| formula | space group | system | theory | 50th-percentile optical transition energy [eV] |
|---|---|---|---|---|
| YWAs3 | P21/m | -1.5% biaxial strain in the (001) plane | MVS | 1.420 |
| GeS | P4/nmm | - | DFT-LDA | 2.106 |
| ilmenite-type ZnGeO<sub>3</sub> | R-3 | - | GGA-PBEsol | 9.329 |
| BaSrAgP | F-43m | - | HSE | 1.540 |